First-principles data

We ran MACE-MPA-0 (machine-learned potential) on Mg4SnSe5 (space group R-3m) and found that its shear modulus (Hill average) is 34.37 GPa, its Young's modulus (Hill average) is 86.19 GPa, its elastic constant C11 is 98.28 GPa, its elastic constant C12 is 35.56 GPa, its elastic constant C13 is 37.54 GPa and its elastic constant C33 is 108.2 GPa.
We ran SevenNet-l3i5 (machine-learned potential) on CaSbO$_{3}$ (space group C2/m) and found that its shear modulus (Hill average) is 47.28 GPa, its Young's modulus (Hill average) is 126.0 GPa, its Poisson's ratio (Hill average) is 0.332, its longitudinal speed of sound in a polycrystal is 6.123 km/s, its transverse speed of sound in a polycrystal is 3.071 km/s and its elastic Debye temperature is 426.5 K.
When CoNiMn$_{2}$ (space group P-6m2) is calculated with r2SCAN meta-GGA (remark: doubtful: the run may have ended in a false, metastable or unconverged electronic or spin state), the shear modulus (Hill average) is 127.3 GPa, the Young's modulus (Hill average) is 333.2 GPa and the elastic constant C44 is 124.4 GPa.
We ran MACE-MPA-0 (machine-learned potential) on Ir$_{3}$GaGe$_{2}$ (space group P6/mmm) and found that its shear modulus (Hill average) is 72.29 GPa, its Young's modulus (Hill average) is 192.2 GPa, its elastic constant C11 is 315.4 GPa, its elastic constant C12 is 144.5 GPa, its elastic constant C13 is 109.1 GPa and its elastic constant C33 is 335.5 GPa.
We ran PET-MAD-S 1.6 (machine-learned potential) on KLaBr$_{4}$ (space group P4/mmm) and found that its shear modulus (Hill average) is 12.25 GPa, its Young's modulus (Hill average) is 31.83 GPa, its elastic constant C11 is 51.51 GPa, its elastic constant C12 is 30.42 GPa, its elastic constant C13 is 10.62 GPa and its elastic constant C33 is 39.57 GPa.
We ran GGA-PBEsol on Ba$_{4}$AsCl$_{5}$ (space group Immm) and found that its shear modulus (Hill average) is 12.71 GPa, its Young's modulus (Hill average) is 33.04 GPa, its Poisson's ratio (Hill average) is 0.300, its longitudinal speed of sound in a polycrystal is 3.422 km/s and its transverse speed of sound in a polycrystal is 1.829 km/s.
We ran PET-OMAD-S (machine-learned potential) on Y$_{4}$AlP$_{5}$ (space group I4/m) and found that its shear modulus (Hill average) is 50.97 GPa, its Young's modulus (Hill average) is 128.5 GPa, its elastic constant C11 is 180.9 GPa, its elastic constant C12 is 57.70 GPa, its elastic constant C13 is 29.12 GPa and its elastic constant C33 is 212.5 GPa.
We ran MACE-MPA-0 (machine-learned potential) on AgAuIn$_{3}$ (space group P2/m) and found that its shear modulus (Hill average) is 6.73 GPa, its Young's modulus (Hill average) is 19.23 GPa, its Poisson's ratio (Hill average) is 0.428, its longitudinal speed of sound in a polycrystal is 2.436 km/s, its transverse speed of sound in a polycrystal is 0.863 km/s and its elastic Debye temperature is 101.4 K.
We ran PET-OMat-S (machine-learned potential) on Sr$_{2}$CoPd$_{3}$Ga$_{4}$ (space group P-4m2) (remark: doubtful: it relaxed to a cell whose proportions differ from the given one's by over 8%) and found that its shear modulus (Hill average) is 23.55 GPa, its Young's modulus (Hill average) is 63.86 GPa, its elastic constant C11 is 104.5 GPa, its elastic constant C12 is 47.74 GPa, its elastic constant C13 is 66.48 GPa and its elastic constant C33 is 95.56 GPa.
We ran MACE-MPA-0 (machine-learned potential) on ordered CdSn$_{0.5}$Ge$_{0.5}$Sb$_{2}$ (space group Ama2) and found that its shear modulus (Hill average) is 10.56 GPa, its Young's modulus (Hill average) is 29.10 GPa, its Poisson's ratio (Hill average) is 0.378, its longitudinal speed of sound in a polycrystal is 3.158 km/s, its transverse speed of sound in a polycrystal is 1.399 km/s and its elastic Debye temperature is 144.0 K.
When cadmium metasilicate (CdSiO$_{3}$) (space group R-3) is calculated with GGA-PBEsol, the shear modulus (Hill average) is 70.15 GPa, the Young's modulus (Hill average) is 187.1 GPa, the elastic constant C11 is 364.9 GPa, the elastic constant C12 is 148.6 GPa and the elastic constant C13 is 102.7 GPa.
When Cs$_{2}$RbAgF$_{6}$ (space group Fm-3m) is calculated with SevenNet-0 (machine-learned potential) (remark: doubtful: the cell is unstable against strain in DFT), the shear modulus (Hill average) is 7.25 GPa, the Young's modulus (Hill average) is 19.94 GPa, the elastic constant C11 is 47.74 GPa, the elastic constant C12 is 15.94 GPa, the elastic constant C44 is 4.02 GPa and the Poisson's ratio (Hill average) is 0.375.